Calculated properties

Mo4Co3Ni3 (P3m1); MACE-MPA-0 (machine-learned potential); enthalpy of formation: 0.23 eV atom⁻¹
CdI2, sheet; PBEsol; enthalpy of formation: -0.77 eV atom⁻¹
TiSeTe (P3m1); LDA (remark: doubtful: it includes the strain energy of another functional's geometry); enthalpy of formation: -0.93 eV atom⁻¹
Ca$_2$LaAuSe$_4$ (Cmmm); PBEsol+D3 (remark: doubtful: it includes the strain energy of another functional's geometry); enthalpy of formation: -1.57 eV atom⁻¹
Ta$_2$Ir$_5$Mn (Amm2); BEEF-vdW (remark: doubtful: it includes the strain energy of another functional's geometry); enthalpy of formation: -0.57 eV atom⁻¹
TaW$_2$Ru (Fm$\bar{3}$m); PET-MAD-S 1.6 (machine-learned potential); enthalpy of formation: 0.10 eV atom⁻¹
Ag$_{12}$Zn$_3$Sn (P4/mmm); LDA (remark: doubtful: it includes the strain energy of another functional's geometry); enthalpy of formation: -0.02 eV atom⁻¹
YTaN2O (Fmmm); PBEsol; enthalpy of formation: -2.02 eV atom⁻¹
Ir3Ag4Cu (P2/m); LDA (remark: doubtful: it includes the strain energy of another functional's geometry); enthalpy of formation: 0.46 eV atom⁻¹
Zr3TiNb2Ge4 (Amm2); PET-MAD-S 1.6 (machine-learned potential); enthalpy of formation: -0.78 eV atom⁻¹
ZnNi$_3$S$_4$ (P$\bar{4}$3m); SOGGA; enthalpy of formation: -0.28 eV atom⁻¹
CsNa$_2$TaSe$_3$S (Cm); r2SCAN; enthalpy of formation: -1.29 eV atom⁻¹
indium monobismuthide (P6$_3$/mmc); PET-MAD-S 1.6 (machine-learned potential); enthalpy of formation: 0.04 eV atom⁻¹
PdNi$_5$B$_2$ (Immm); HSE06; enthalpy of formation: -0.10 eV atom⁻¹
ZnIn$_4$As$_4$S (R3m); PET-OMAD-S (machine-learned potential); enthalpy of formation: -0.27 eV atom⁻¹
Ag6ZnGa (P4/mmm); vdW-DF3-opt2; enthalpy of formation: -0.02 eV atom⁻¹
SrPd$_3$B (Imma); vdW-DF2; enthalpy of formation: -0.57 eV atom⁻¹
Ag$_2$Rh$_5$ (I4/mmm); PET-OMat-S (machine-learned potential); enthalpy of formation: 0.08 eV atom⁻¹
WTa$_2$Si$_2$C$_5$ (R3m); optB88-vdW (remark: doubtful: it includes the strain energy of another functional's geometry); enthalpy of formation: 0.10 eV atom⁻¹
NpSn$_3$ (Pm$\bar{3}$m); SevenNet-l3i5 (machine-learned potential); enthalpy of formation: -0.08 eV atom⁻¹
Lu$_5$BiTe$_4$ (Immm); r²SCAN+SOC (remark: doubtful: it includes the strain energy of another functional's geometry); enthalpy of formation: -1.17 eV atom⁻¹
CsMg$_3$CdP$_3$ (Pmm2); LDA (remark: doubtful: it includes the strain energy of another functional's geometry); enthalpy of formation: -0.58 eV atom⁻¹
Co$_3$Pt$_2$Al$_3$ (R$\bar{3}$m); MACE-MPA-0 (machine-learned potential); enthalpy of formation: -0.35 eV atom⁻¹
Mg$_4$GaSn$_5$ (P4/mmm); PET-OMAD-S (machine-learned potential); enthalpy of formation: -0.12 eV atom⁻¹